Calculated properties

DFT-r2SCAN run on MgCd3S2Te2 [Cm] finished: lowest zone-centre optic mode frequency (negative when imaginary) = 32.19 cm⁻¹, ε∞ (isotropic average) = 6.034, static refractive index n(0) averaged over directions = 2.456
DFT-PBEsol run on monoclinic Li₂CdSiSe₂STe [Cm, monoclinic] finished: lowest zone-centre optic mode frequency (negative when imaginary) = 49.58 cm⁻¹, ε∞ (isotropic average) = 6.195, static refractive index n(0) averaged over directions = 2.489
DFT-PBEsol run on monoclinic Ca₆SeSTe₄ [C2/m, monoclinic], on the lattice of Sr6SeSTe4 finished: lowest zone-centre optic mode frequency (negative when imaginary) = 52.94 cm⁻¹, ε∞ (isotropic average) = 6.107, static refractive index n(0) averaged over directions = 2.471
DFT-r2SCAN run on Ta4Au [Fmmm], -1% biaxial strain in the (010) plane finished: lowest zone-centre optic mode frequency (negative when imaginary) = 25.49 cm⁻¹
DFT-PBEsol run on cubic LiZrRuP [F4̄3m, cubic] finished: lowest zone-centre optic mode frequency (negative when imaginary) = 214.8 cm⁻¹, ε∞ (isotropic average) = 18.24, static refractive index n(0) averaged over directions = 4.271, Δn (ne − no) = 0.000
optPBE-vdW run on BaTeBr [Immm] finished: lowest zone-centre optic mode frequency (negative when imaginary) = 12.02 cm⁻¹
MACE-MPA-0 (machine-learned potential) run on Ti6Al3C2N [Cm], +1.2% biaxial strain in the (010) plane finished: lowest zone-centre optic mode frequency (negative when imaginary) = 152.8 cm⁻¹
DFT-HSE06 run on trigonal LiNbO₃, -1% biaxial strain in the (11-20) plane finished: lowest zone-centre optic mode frequency (negative when imaginary) = 154.2 cm⁻¹
PET-OMAD-S (machine-learned potential) run on monoclinic BaSrMo₂O₈ [Pm, monoclinic] finished: lowest zone-centre optic mode frequency (negative when imaginary) = 40.12 cm⁻¹
DFT (LDA) run on trigonal BTe [P3̄m1, trigonal] finished: lowest zone-centre optic mode frequency (negative when imaginary) = 92.59 cm⁻¹
DFT (LDA) run on monoclinic C₂F₄ [P2₁/c, monoclinic], at 4 GPa finished: lowest zone-centre optic mode frequency (negative when imaginary) = 89.34 cm⁻¹
DFT-PBEsol run on rhombohedral Ti₂Pt₂GeSi [R3m, rhombohedral], -1% biaxial strain in the (0001) plane finished: lowest zone-centre optic mode frequency (negative when imaginary) = 60.62 cm⁻¹
PET-OMat-S (machine-learned potential) run on orthorhombic Cd₃ZnSe₄ [Amm2, orthorhombic], +3.6% shear strain between [010] and [100] finished: lowest zone-centre optic mode frequency (negative when imaginary) = 34.88 cm⁻¹
DFT-PBEsol run on cubic Ra₂LaMoO₆ [Fm3̄m, cubic], -1.5% biaxial strain in the (001) plane finished: lowest zone-centre optic mode frequency (negative when imaginary) = -82.72 cm⁻¹
DFT-r2SCAN run on HfZr2Co3Zn3In3 [Imm2], +1% biaxial strain in the (001) plane finished: lowest zone-centre optic mode frequency (negative when imaginary) = 43.85 cm⁻¹
SevenNet-l3i5 (machine-learned potential) run on trigonal In₃Al₃As₂Sb₄ [P3m1, trigonal] finished: lowest zone-centre optic mode frequency (negative when imaginary) = 21.57 cm⁻¹
DFT-HSE06 run on tetragonal ZrAg₅Sb [P4/mmm, tetragonal] finished: lowest zone-centre optic mode frequency (negative when imaginary) = 48.62 cm⁻¹
PET-OMAD-S (machine-learned potential) run on wurtz-stannite Ag₂CdSiS₄, +1.2% shear strain between [010] and [100] finished: lowest zone-centre optic mode frequency (negative when imaginary) = 35.45 cm⁻¹
SG4 run on hexagonal LaCu₂Si₃ [P6/mmm, hexagonal] finished: lowest zone-centre optic mode frequency (negative when imaginary) = 111.1 cm⁻¹
DFT (LDA) run on rhombohedral InSbO₃ [R3m, rhombohedral], at 1.5 GPa finished: lowest zone-centre optic mode frequency (negative when imaginary) = 129.3 cm⁻¹, ε∞ (isotropic average) = 4.619, static refractive index n(0) averaged over directions = 2.149, Δn (ne − no) = -0.088
PET-MAD-S 1.6+D3(BJ) (machine-learned potential) run on tetragonal TaP [I4₁md, tetragonal], -2.4% uniaxial strain along [110], other dimensions held finished: lowest zone-centre optic mode frequency (negative when imaginary) = 138.9 cm⁻¹
PET-OMat-S (machine-learned potential) run on Zr4InSnN2 [P-6m2] finished: lowest zone-centre optic mode frequency (negative when imaginary) = 62.21 cm⁻¹
HSEsol run on C54-TiSi₂ finished: lowest zone-centre optic mode frequency (negative when imaginary) = 198.9 cm⁻¹
DFT-PBEsol run on orthorhombic Hf₂WN₃ [Immm, orthorhombic], on the lattice of Hf2CrN3 finished: lowest zone-centre optic mode frequency (negative when imaginary) = -93.16 cm⁻¹